r²SCAN+rVV10 predicts that a surface O atom (bonded to 5 Mg, and to Si of the adsorbate; 0.2 Å above the adsorbate-free surface's top heavy atom) beside intact adsorbed SiH3(NiPr2) on bare MgO(100) (coverage 0.71 per nm²) has a minimum O–Mg bond length of 2.18 Å, a longest O–Mg bond length of 2.30 Å and a d(O–Si_ads) of 1.73 Å.